With r2SCAN+rVV10, we obtain for a t-ZrO2 (112) slab in vacuum (P42/nmc, 8 cation layers) (indexed on a 3.6 × 3.6 × 5.2 Å cell, with 1 × (O replaced by 2 F) on each face per 37 Å² cell) (remark: not checked against measurements; it may have no barrier to the lower form; only metastable) a surface energy σ (mean of both faces, relative to the crystal and free HF and H2O at 0 K) of 0.54 J/m², a ΔE vs. bulk m-phase (P21/c) and free HF and H2O at 0 K of 215.8 meV per cation, a ΔE per O → 2 F exchange vs. the bare slab (HF in, H2O out, negative if favorable) of -3.243 eV, a ΔE above the lowest-energy configuration found for the same film of 33 meV per cation, an unsigned vacuum potential jump ΔV_vac between opposite faces of 0.01 eV and an ionisation energy change ΔIE from the bare film (bulk band-edge reference, two-face average) of 2.54 eV.
With HSE06 ΔSCF, we obtain for a Si atom (bonded to 4 O at 1.62 to 1.65 Å; 3.9 Å from the defect's centre; 2.3 Å into the amorphous SiO2 from the interface) at interstitial H (charge +1; 5.4 Å into the amorphous SiO2 from the interface) in a stack of SiO2 on Si(001) (model 2) (remark: atoms' shifts narrowly missed their lab check; one small model of the interface; the frozen core made Si's shifts 12% too large in test molecules) a Si 2p core-level shift (CLS) referenced to the same atom in the defect-free cell of 0.63 eV.